Computed values

Task: estimate the DFT (r2SCAN) result for the (100) surface plane of intermetallic La5Ga2 [Ibam] (slab thickness = 7.9 Å).
Answer: mean nearest-neighbour distance 3.106 Å, slab thickness between the outermost nuclei 7.194 Å and shortest interatomic distance d_min 2.971 Å

Task: estimate the hybrid DFT (HSE06) result for the (010) surface of Al5As3Sb2 [Cm] (4.2 Å film).
Answer: mean nearest-neighbour distance 2.440 Å, slab thickness between the outermost nuclei 3.105 Å and shortest interatomic distance d_min 2.386 Å

Q: What does DFT (r2SCAN) give for the (100) surface plane of NbVB (niobium vanadium boride) [I4/mmm] (slab thickness = 9.9 Å)?
A: The mean nearest-neighbour distance is 2.324 Å, the slab thickness between the outermost nuclei is 8.549 Å and the shortest interatomic distance d_min is 2.176 Å.

Task: estimate the DFT (r2SCAN) result for the (110) surface of SrGaBi [Pnma] (8.4 Å film).
Answer: mean nearest-neighbour distance 2.958 Å, slab thickness between the outermost nuclei 7.928 Å and shortest interatomic distance d_min 2.673 Å

Q: What does DFT-PBEsol give for the (11-20) surface plane of RbDyO2 (rubidium dysprosium oxide) [R-3m] (slab thickness = 3.5 Å)?
A: The mean nearest-neighbour distance is 2.259 Å, the slab thickness between the outermost nuclei is 2.223 Å and the shortest interatomic distance d_min is 2.082 Å.

Task: estimate the DFT (r2SCAN) result for the (11-20) surface plane of Ga4NP2Sb [P3m1] (slab thickness = 5.7 Å).
Answer: mean nearest-neighbour distance 2.205 Å, slab thickness between the outermost nuclei 4.955 Å and shortest interatomic distance d_min 1.852 Å

Task: estimate the DFT-PBEsol result for the (010) surface plane of Ba3In4Ge2 (barium indium germanide) [C2/m] (slab thickness = 7.1 Å).
Answer: mean nearest-neighbour distance 2.934 Å, slab thickness between the outermost nuclei 5.291 Å and shortest interatomic distance d_min 2.674 Å

Q: What does DFT (r2SCAN) give for the (100) surface plane of intermetallic PdCu5 [Cmmm] (slab thickness = 7.3 Å)?
A: The mean nearest-neighbour distance is 2.492 Å, the slab thickness between the outermost nuclei is 5.582 Å and the shortest interatomic distance d_min is 2.455 Å.